First-principles data

When 1T-hafnium diselenide (+3% uniaxial strain along [0001], other dimensions held) is calculated with HSE06+D3, the theoretical electronic band gap is 1.15 eV. When unstrained HfSe2 (P-3m1) is measured, the band gap is 1.13 eV. We ran HSE06+D3 on Zn₃SiS₂F₆ (P3̄m1) and found that its theoretical electronic band gap is 4.75 eV. We ran r²SCAN on In₄BPSb₄ (R3m) and found that its theoretical electronic band gap is 0.00 eV. When C₁₂H₄Br₄O₂ (P2₁/c) is calculated with mTASK, the theoretical electronic band gap is 1.34 eV. We ran GGA-PBEsol on Zr4Pd4In2BiSb (I-4) (+1% biaxial strain in the (001) plane) and found that its theoretical electronic band gap is 0.40 eV. When Ba2IrRhNb2F2 (P-4m2) is calculated with GGA-PBEsol, the theoretical electronic band gap is 0.00 eV. When Mg₆SSeTe₄ (P3m1) (+3.38% shear strain between [0001] and [11-20]) is calculated with DFT-LDA, the theoretical electronic band gap is 1.66 eV. We ran GGA-PBEsol on Nb3Si2 (P4/mbm) (-3% biaxial strain in the (110) plane) and found that its theoretical electronic band gap is 0.00 eV. We ran r²SCAN on Li₆LaSc intermetallic (P4/mmm) (on the lattice of Mg6LaSc) and found that its theoretical electronic band gap is 0.00 eV. We ran GGA-PBEsol on the cadmium hafnium nitride CdHfN₂ (I4₁/amd) and found that its theoretical electronic band gap is 0.59 eV. We ran HSE on BaPtTeS₆ (P3̄1m) and found that its theoretical electronic band gap is 0.00 eV. When Mo2P3 (C2/m) is calculated with HSE, the theoretical electronic band gap is 0.00 eV. When W2Sn3S3Se7 (P3m1) is calculated with HSE, the theoretical electronic band gap is 0.00 eV. We ran HSE on Mo₂Mn intermetallic (I4/mmm) (remark: not the ground state) and found that its theoretical electronic band gap is 0.00 eV. When the magnesium tin selenide Mg₂SnSe₄ (Fd3̄m) is calculated with HSE, the theoretical electronic band gap is 0.48 eV. We ran HSE on PoSe₃ (Im3̄m) (+1.5% biaxial strain in the (001) plane) and found that its theoretical electronic band gap is 0.00 eV.